amorphous SiO2 film surface with an areal OH density of 4.1/nm², reaction O-H* + HfCl4 → O-HfCl3* + HCl at a full inhibitor layer of butyltrihydroxysilane (bound by Si(nBu)(OH)3 + H* → SiC4H11O2* + H2O; 2.8 per nm²), less one molecule per cell,, supercell area 1.45 nm², p_gas = 10 Pa; transition-state theory on optB88-vdW//r2SCAN+rVV10 (remark: not checked against measurements; one patch of a glass that a learned potential made; the slab has a lower form; with estimated vibrations); EA (Arrhenius) for volatile product desorption at 250 °C: 0.34 eV; lg(k_des/s⁻¹) for gaseous product desorption, T = 250 °C: 12.3